Calculated properties

We ran DFT (r2SCAN) on InGa3Sn [P-1] and found that its nearest-neighbour Ga–Ga distance is 2.68 Å, its shortest Ga–Sn distance is 2.88 Å and its shortest In–Ga distance is 2.92 Å. When LaAuSi3 [I4mm] is calculated with DFT (r2SCAN), the 3p orbital population per Si atom (occupied states) is 2.8 and the E_F-referenced center of mass of the occupied Si 3p partial DOS is -4.33 eV. We ran DFT (r2SCAN) on Ti2AsN [R3m] and found that its mean atomic volume is 12.8 Å³/atom. We ran hybrid DFT (HSE06) on Rb3CaCd2F9 [P-3m1] and found that its calculated direct gap E_g^dir is 6.35 eV and its calculated electronic band gap E_g with SOC included is 6.35 eV. When ordered Sn0.5Ge0.5Te [R3m] is calculated with r2SCAN+rVV10, the average Bader volume of Sn is 30.2 Å^3, the average Bader volume of Ge is 21.2 Å^3 and the average Bader volume of Te is 36.7 Å^3. We ran r2SCAN+U on Cd2UF8 [I-42m] and found that its average electron effective mass is 18.00 m_0. When CrNi12Ga3 [P4/mmm] is calculated with DFT (r2SCAN), the d(log moment)/d(log volume) is 1.94 and the K is 202 GPa. We ran r2SCAN+rVV10 on PdPuI6 [C2/m] and found that its maximum local spin magnetic moment μ_spin within a sphere is 4.49 μ_B.